Task: estimate the RPBE//r2SCAN+rVV10 result for the reaction N-H* + N-Ti(NH2)3* → (N)2Ti(NH2)2* + NH3 (condensation; following N-H* + TiCl4 → N-TiCl3* + HCl and then N-TiCl3* + NH3 → N-TiCl2(NH2)* + HCl and then N-TiCl2(NH2)* + NH3 → N-TiCl(NH2)2* + HCl and then N-TiCl(NH2)2* + NH3 → N-Ti(NH2)3* + HCl; the grafted Ti is bonded to one NH and one NH2 of the surface) on AlN(10-10) slab whose top Al atoms each carry one NH2 and whose top N atoms each carry one H (lateral cell size 0.93 nm²) (remark: not checked against measurements).
Answer: ΔE_rxn (to separated products) 0.22 eV, energy of reaction to the separated products at the best site found -0.19 eV, surface reaction energy before desorption of the gaseous product 0.13 eV and gaseous product desorption energy 0.09 eV

Task: estimate the DFT-HSE06 result for V_O with 2 N substituting for 2 adjacent O, near the amorphous SiO2/amorphous InGaZnO4 interface (z = 3.3 Å into amorphous InGaZnO4, with z = 0 at interface 1) (remark: one site in one model).
Answer: total spin moment in charge state +6 0.00 μB

Q: What does r2SCAN+rVV10 give for a free-standing Hf0.5Zr0.5O2 slab (parent phase: antipolar orthorhombic Pbca, orientation: (100), cation layers: 6) (indexing cell: 10.0 × 5.2 × 5.1 Å, cation order: alternating Hf/Zr planes, biaxial strain: +3%, adsorbates: none) (remark: not checked against measurements; it may have no barrier to the lower form; only metastable)?
A: The surface energy σ (mean of both faces, relative to the equally strained crystal) is 2.0 J m-2, the relative energy (unstrained monoclinic P21/c bulk taken as zero) is 692.2 meV per cation, the ΔE above the lowest-energy configuration found for the same film is 58 meV per cation and the absolute vacuum-level difference between the two surfaces is 0.00 eV.

Task: estimate the r2SCAN+rVV10 result for the band of the C-C stretch of CH bonded to two C and Hf (the higher in wavenumber of 2 such; 4 modes per cell) at the reacting site after the step O-H* + HfCp2Me2 → O-Hf(C5H5)2Me* + CH4 on low-cristobalite SiO2(101) (single-silanol coverage: 4.9 nm⁻²) (A_cell = 1.6 nm²) (remark: such values missed their lab check in r2SCAN+rVV10; the product may have lower forms).
Answer: harmonic vibrational frequency (intensity-weighted average) 1395 1/cm and harmonic vibrational frequency upon H-to-D isotopic substitution 1364 1/cm

Task: estimate the transition-state theory on RPBE//r2SCAN+rVV10 result for the ligand transfer O* + CH3COCl → O-CO(CH3)* + Cl*, which hands Cl to a top Mo atom (originally bonded to 6 O) on pristine α-MoO3(010) (A = 1.29 nm² per surface cell) (remark: not checked against measurements; the slab may be too thin).
Answer: log10 of the reaction rate per free site (s⁻¹) from the gas at 1 Torr and 150 °C -24.1, log10 of the reaction rate per free site (s⁻¹) from the gas at 1 Torr and 250 °C -19.3 and log10 of the reaction rate per free site (s⁻¹) from the gas at 1 Torr and 350 °C -16.1

Q: What does r2SCAN-D4/SMD//B3LYP-D4 give for H2SO5-driven aqueous oxidation of Si-H in the Si(OSiH3)2(SiH3)-H model cluster of native silicon oxide (multi-step oxidation pathway, 3 extra explicit waters, 1 mol L⁻¹ pre-associated etchant) (remark: this method missed its lab check; a structure keeps a stray imaginary mode)?
A: The relative Gibbs energy of the intermediate adduct (25 °C, separated reactants taken as zero) is 56.9 kJ/mol.

Task: estimate the DFT-r2SCAN result for an H atom (neighbours Ga at 1.60 Å (which has 3 O), Zn at 1.93 Å (3 O); nearest O at 2.55 and 2.61 Å) at an O vacancy holding two H (charge 0; as two H on metals; the missing O was bonded to 2 Ga and 1 Zn; nearest metals Ga at 1.8 Å, Ga at 1.9 Å, Zn at 2.5 Å, Ga at 2.6 Å and Zn at 3.2 Å) in In-Ga-Zn oxide (amorphous, 1:3:6 metal atomic ratio) (remark: such values missed their lab check, which had only other elements; a learned potential made the glass).
Answer: C_Q(²H) 0.062 MHz and EFG tensor asymmetry 0.34

Q: What does r2SCAN+rVV10 give for the etch step (*Ge)2GeCl2 + HCl(g) → (*Ge)GeCl3 + *GeH (HCl breaking the Ge-Ge back bond; once the site has reacted with 1 HCl) on Si0.5Ge0.5(100)-(2×1), with one Cl on each dimer atom (at the Ge that starts bonded to Cl at 2.17, Cl at 2.18, Ge at 2.45 and Ge at 2.46 Å, whose 2.46 Å bond breaks, 1.22 nm² cell) (remark: includes the strain of a crowded layer; one random arrangement of the alloy)?
A: The ZPE(TS) − ZPE(adsorbed reactant) is -0.04 eV, the ΔE_ZPE of the transition state vs. separated reactants is -0.02 eV, the zero-point energy correction to the adsorption energy prior to reaction is 0.02 eV and the ZPE(product) − ZPE(separated reactants) is 0.06 eV.

Q: What does r2SCAN+rVV10 give for a zero-bias MIM junction of FE ZrO2(001) (Pca2_1) with Mo(110) on both sides (8 cation planes thick, bcc Mo strained to fit the film, abrupt single-domain model, polarization counted from cubic fluorite, with 1/2 O removed and 1/2 F added for each outermost cation at its top interface, polarized toward the top interface, at the interface that the polarization points away from) (remark: not checked against measurements)?
A: The area-normalised count of contacts from film oxygen to electrode molybdenum is 18.8 per nm², the smallest interatomic separation between film-side O and electrode-side Mo is 2.06 Å, the mean interfacial bond length between film O and electrode Mo is 2.18 Å, the area-normalised count of contacts from film zirconium to electrode molybdenum is 26.3 per nm², the smallest interatomic separation between film-side Zr and electrode-side Mo is 2.94 Å and the mean interfacial bond length between film Zr and electrode Mo is 3.42 Å.

Q: What does DFT-PBEsol give for a 6-atom In cluster on bare cubic TaN(100), distorted (lowest form found, unreacted with the surface) (remark: the same calculation in r2SCAN+rVV10 missed its lab check; a soft, vacancy-free slab, unlike the real crystal)?
A: The energy gain per atom on clustering of isolated adatoms (positive if clustering is favourable) is 0.34 eV, the adatom detachment energy (one atom, final state an isolated adatom) is 0.54 eV, the energy released per atom on forming the adsorbed cluster from free gas-phase atoms (positive if exothermic) is 2.77 eV, the energy required to break up into separate 4- and 2-atom clusters on the surface is 0.40 eV and the energy required to break up into separate 3- and 3-atom clusters on the surface is 0.49 eV.

Task: estimate the DFT-r2SCAN result for N diffusion along the (20-21)[1-210] symmetric tilt grain boundary in hcp Ru (remark: this method missed its lab check).
Answer: interstitial N migration energy along [1-210] 0.95 eV and interstitial N migration energy along [10-1-4] 2.21 eV

Task: estimate the r2SCAN with HSE06 band edges result for substitutional vanadium on the Ti site in Pb2ZrTiO6 [R3m] (using elemental reference phases for the atomic chemical potentials) (remark: not checked against measurements).
Answer: defect formation energy at mid-gap 2.21 eV and most stable charge state with the Fermi level at midgap 1 e

Q: What does r2SCAN+rVV10 give for a single Ta adatom at a type-A step edge (square microfacet) of Re(0001)?
A: The adatom energy at the step bottom relative to the terrace is -1.298 eV.

Q: What does r2SCAN+rVV10 give for the band of the W-C stretch of C bonded to three Mo, O and W (one mode per cell) at the reacting site after the step W(CO)6 → W(CO)5* + CO* on bare Mo(110) (1.1 nm² cell) (remark: the product may have lower forms)?
A: The average length of the stretching bonds is 2.121 Å, the axial component of the bond's Cartesian interatomic force constant is 4.6 eV/Å² and the assigned motion's contribution to the vibrational band is 14 %.

Q: What does r2SCAN+rVV10 give for a single Zn adatom on monolayer MoTe2 (unreacted with the surface) (remark: this method missed its lab check)?
A: The −E_ads, relative to the free atom (positive for stable adsorption) is 0.21 eV.

Q: What does PW6B95-D3(BJ)//ωB97X-D3(BJ) give for the vapor-phase conversion of ReCl5 and SiCl3 into ReCl4 and SiCl4 by an abstraction mechanism (remark: the same calculation in ωB97M-V missed its lab check on transition metals' reaction enthalpies; strong spin-orbit coupling is left out)?
A: The enthalpy of reaction at 298 K is -183.9 kJ/mol.

Q: What does PBEsol on r2SCAN geometries give for vacancy-mediated migration of W in ScAl [Pm-3m] (initial configuration W on Sc site plus V(Sc), ground-state pair has W shifted to the Al site) (remark: not checked against measurements; activation energies built on it missed their lab check)?
A: The E_m (3D) is 2.00 eV and the E_saddle,max (solute hops) − E_min (solute–vacancy pair) is 2.00 eV.

Q: What does DFT-r2SCAN give for N_O-Si_Ga in beta-Ga2O3 [C2/m] (charge 0, at a 4-fold site of O and a 4-fold site of Ga, Cs symmetry)?
A: The average Si–O bond length over 3 bonds to the defect Si is 1.672 Å, the N-Si bond distance at the defect site is 1.708 Å and the total spin moment m_spin is 0 μB.

Task: estimate the rev-vdW-DF2//r2SCAN+rVV10 result for a neutral Bi atom on Si's site in clean Si(001)-(2×1) with a top layer of P (lateral cell area of 2.36 nm²) (remark: r2SCAN+rVV10 missed its lab check; includes a rearrangement of the surface).
Answer: ΔE_seg (L9 → L3, sub-dimer-row site), <0 favourable 0.33 eV

Q: What does HISS give for the point defect V_O in rhombohedral perovskite LaAlO3 (N↑ − N↓ equivalent to 1 μB at q = +1 and 0 μB at q = 0) (remark: such values missed their lab check)?
A: The E(q = +1, R_eq of q = 0) − E(q = +1, R_eq of q = +1) is 1.13 eV, the S (q = +1, from the q = 0 geometry) is 24, the effective phonon energy at charge +1, +1/0 configuration coordinate is 41 meV, the E(q = 0, R_eq of q = +1) − E(q = 0, R_eq of q = 0) is 1.07 eV, the S (q = 0, from the q = +1 geometry) is 23 and the effective phonon energy at charge 0, +1/0 configuration coordinate is 40 meV.

Q: What does HSE06 on r2SCAN geometries give for an In atom (bonded to 6 O at 2.12 to 2.40 Å) in amorphous ternary oxide containing indium and gallium in a mole ratio of 2 to 1 (sample 8, generated by quenching, no defect introduced) (remark: such values missed their lab check, which had only other elements; a learned potential made the glass)?
A: The QCC C_Q for In-115 is 147 MHz.

Q: What does optB88-vdW//rev-vdW-DF2 give for the reaction Si2Cl6* → 2 SiCl3* on Ni/Si-terminated NiSi(111) precovered with 1.9 Me-amd per nm² (1.54 nm² cell, Me-amd: N,N'-dimethylacetamidinate) (remark: the same calculation in rev-vdW-DF2 missed its lab check on clean surfaces' barriers; the search may have missed a lower arrangement of the layer; only an estimate, as no saddle converged)?
A: The barrier height from the adsorbed reactant to the transition state is 0.68 eV and the transition-state energy referenced to the vapor-phase reactant is -0.25 eV.

Q: What does DFT-r2SCAN give for the 24 Ga atoms in amorphous ternary oxide containing gallium and zinc in a mole ratio of 1 to 2 (sample 4, generated by quenching, no defect introduced) (remark: not checked against measurements; a learned potential made the glass)?
A: The mean initial-state ΔE_B(Ga 1s) for the 19 sites with Ga–O coordination number 4 (zero at the mean of all Ga sites) is 0.01 eV and the mean initial-state ΔE_B(Ga 1s) for the 5 sites with Ga–O coordination number 5 (zero at the mean of all Ga sites) is -0.05 eV.

Q: What does DFT-r2SCAN give for an In atom (bonded to 6 O at 2.09 to 2.54 Å) in In-Ga-Zn oxide (amorphous, 3:1:1 metal atomic ratio) (sample 8, generated by quenching, no defect introduced) (remark: such values missed their lab check, which had only other elements; a learned potential made the glass; the sign means little, as η is near 1)?
A: The QCC C_Q for In-115 is 185 MHz and the EFG tensor asymmetry is 0.97.